Calculated properties

When the gas-phase dissociation SiF(NMe2)3⁺ → Si(NMe2)3⁺ + F is calculated with ωB97M-V//ωB97X-D3(BJ) (remark: not checked against measurements), the D(0 K) is 4.24 eV.

When the gas-phase dissociation Si(SiMe3)Cl3⁺ → Si(SiMe3)Cl2⁺ + Cl is calculated with ωB97M-V//ωB97X-D3(BJ) (remark: not checked against measurements), the D(0 K) is 2.41 eV.